ordered SnW0.5Mo0.5S4 in Pmm2 by optB88-vdW -> electronic density of states near the Fermi level (within about 0.4 eV) 0.372 states/eV per atom
RuNiAl2 in P4mm, Sn_Al defect (site 4 of 6), 16.7% Sn by GGA-PBE -> electronic density of states near the Fermi level (within about 0.4 eV) 0.479 states/eV per atom
ordered PtS0.25Se1.75 in Pm, As_Se defect (site 5 of 5), 7.14% As by r²SCAN+rVV10 -> electronic density of states near the Fermi level (within about 0.4 eV) 0.173 states/eV per atom
Ti3VSi2Ge2 in Pmmm, Al substituting for Ge, under -1.6% of biaxial strain in the (001) plane (on the ordered crystal's own axes), 12.5% Al by DFT-LDA -> electronic density of states near the Fermi level (within about 0.4 eV) 0.713 states/eV per atom
ordered Ta0.5Nb0.5SSe in P3m1, Br_Se defect (site 1 of 4), 25% Br by GGA-PBEsol (remark: doubtful) -> electronic density of states near the Fermi level (within about 0.4 eV) 0.553 states/eV per atom
YAl4 in Imma by PBEsol+U -> electronic density of states near the Fermi level (within about 0.4 eV) 0.303 states/eV per atom
NbSi7C8 in P3m1, Ga_Si defect (site 6 of 7), 14.3% Ga by GGA-PBEsol -> electronic density of states near the Fermi level (within about 0.4 eV) 0.157 states/eV per atom
Hf2TaC3 in I4/mmm by GGA-PBEsol -> electronic density of states near the Fermi level (within about 0.4 eV) 0.212 states/eV per atom